First-principles data

compound; symmetry; method; remark; result
Pb2CdSeO6; Fm-3m; r2SCAN meta-GGA; doubtful: the cell is unstable against strain in DFT; "single-crystal elastic constant C11 235.3 GPa; single-crystal elastic constant C12 96.56 GPa; single-crystal elastic constant C44 -67.10 GPa"
LuGa2Al2; I4/mmm; SevenNet-l3i5 (machine-learned potential); -; "single-crystal elastic constant C11 84.14 GPa; single-crystal elastic constant C12 68.59 GPa; single-crystal elastic constant C13 56.43 GPa; single-crystal elastic constant C33 94.09 GPa; single-crystal elastic constant C44 -0.13 GPa"
Ru7Ir; P4/mmm; SevenNet-0 (machine-learned potential); doubtful: it relaxed to a cell whose proportions differ from the given one's by over 8%; "single-crystal elastic constant C11 367.4 GPa; single-crystal elastic constant C12 269.7 GPa; single-crystal elastic constant C13 325.8 GPa; single-crystal elastic constant C33 407.2 GPa; single-crystal elastic constant C44 60.32 GPa"
Ga4AlAsN6; R3; r2SCAN meta-GGA; doubtful: the cell is unstable against strain in DFT; "single-crystal elastic constant C11 225.4 GPa; single-crystal elastic constant C12 219.3 GPa; single-crystal elastic constant C13 93.57 GPa; single-crystal elastic constant C33 312.5 GPa; single-crystal elastic constant C44 47.38 GPa"